Simulation summary

With DFT-PBEsol, we obtain for BaMgNi5P2 (P4/mmm) an a-axis lattice constant of 3.946 angstrom, a c-axis length of 8.797 angstrom, a volumetric mass density of 6.269 g/cm³ and an avg. NN distance r_NN of 2.376 angstrom.

Calculations on La8AsP3Sb4 (I4/mmm) with WC yield a computed electronic band gap of 0.0 eV.

Calculations on TiCo2NiSi5 (P3m1) (uniaxial strain ∥ [11-20]: -0.8%) with DFT-PBEsol yield a volume per atom of 13 Å^3/atom.

With PET-OMat-S (machine-learned potential), we obtain for Co2Pd3Pt4 (C2/m) a volume per atom of 15 Å^3/atom.

Calculations on Cu3Au-type Ni3Sn (biaxial ε_∥ = -0.5%, (001) plane) with optB88-vdW (remark: doubtful: the average over energy may be far from the value at the Fermi level itself, and can even change the other way) yield a mean density of states in a window of roughly ±0.2 eV centred on E_F of 0.730 states/eV per atom.

In the lab, CuMoO4 (P-1) shows a formation enthalpy of -225 kcal/mol (298 K). With WC, we obtain for CuMoO4 (P4/nbm) (remark: doubtful: it includes the strain energy of another functional's geometry) an E_form of -1.3 eV/atom.

Calculations on CdBe2S3 (Cc) with LC-ωPBE yield a strong-absorption edge at α = 10 × 10⁴ cm⁻¹ of 9.479 eV, a spectral reflectance at 589 nm of 9.634 %, a refractive index at 589 nm of 1.900, an extinction coefficient at 589 nm of 0.000, a refractive index at 193 nm of 2.091 and an extinction coefficient at 193 nm of 0.000.

Calculations on Cs6TeSO8F2 (F-43m) (+3% biaxial strain in the (111) plane, other dimensions held) with DFT-HSE06 yield an avg. NN distance r_NN of 2.280 angstrom, a smallest first-neighbour distance of sulfur of 1.479 angstrom and a maximum first-shell bond length around sulfur of 1.480 angstrom.